First-principles data

| compound | space group | system | theory | remark | result |
|---|---|---|---|---|---|
| CsCl-type InRh | Pm3̄m | substitutional Bi impurity at the Rh site (Bi_Rh), 1 out of 16 | PBEsol | - | density of states within about 0.4 eV of the Fermi level 0.523 states/eV per atom |
| GaAgSc₂ | P4/mmm | neutral Ag-on-Sc antisite defect (Ag_Sc), 32-site supercell | vdW-DF2 | - | density of states within about 0.4 eV of the Fermi level 0.817 states/eV per atom |
| LaPdSn | Pnma | - | r²SCAN | - | density of states within about 0.4 eV of the Fermi level 0.663 states/eV per atom |
| NiVP | P6̄2m | substitutional Fe impurity at the Ni site (Fe_Ni), 1 out of 9 | OFR2 | doubtful: the average over energy may be far from the value at the Fermi level itself, and can even change the other way | density of states within about 0.4 eV of the Fermi level 0.918 states/eV per atom |
| AlFeSr₂O₆ | P4/mmm | - | r²SCAN | - | density of states within about 0.4 eV of the Fermi level 0.270 states/eV per atom; spin polarisation near the Fermi level -35.84 %; largest spin moment on one atom 2.926 μB |
| HgPd₅P | P4/mmm | substitutional Au impurity at the Hg site (Au_Hg), 1 out of 4 | vdW-DF3-opt1 | - | density of states within about 0.4 eV of the Fermi level 0.466 states/eV per atom |
| Al₅Rh | I4/mcm | substitutional Zn impurity at the Al site (Zn_Al) (2-fold site), 1 out of 20 | LDA | - | density of states within about 0.4 eV of the Fermi level 0.356 states/eV per atom |
| Pt₂B | P6₃/mmc | - | HSE06 | - | density of states within about 0.4 eV of the Fermi level 0.395 states/eV per atom |
| Au₅SiSb | P4/mmm | substitutional Pt impurity at the Au site (Pt_Au) (12-fold site), 1 out of 20 | PBEsol | - | density of states within about 0.4 eV of the Fermi level 0.277 states/eV per atom |
| L12 Al₃Ti | Pm3̄m | substitutional Ru impurity at the Ti site (Ru_Ti), 25% Ru doping | LDA | - | density of states within about 0.4 eV of the Fermi level 0.529 states/eV per atom |
| Pt6Cu5Sb | Immm | - | HSE06 | - | density of states within about 0.4 eV of the Fermi level 0.290 states/eV per atom |
| La₈AsSe₄S₃ | R3̄m | neutral S vacancy (V_S), 32-site supercell | HSE06 | - | density of states within about 0.4 eV of the Fermi level 0.441 states/eV per atom |